Calculations on trigonal Au₂LaSrP₂ (P-3m1) (under uniaxial strain of -1.2% in the [11-20] direction) with r2SCAN yield a volume per atom of 22.7 Å3/atom.

With HISS, we obtain for orthorhombic BiLiK₂ (Cmcm) a bulk modulus K of 14 GPa.

With optB88-vdW, we obtain for InCuOS (R-3m) a calculated band gap of 0.00 eV.

With r2SCAN, we obtain for tetragonal AlGaInBP₄ (I-4) a volume per atom of 19.0 Å3/atom.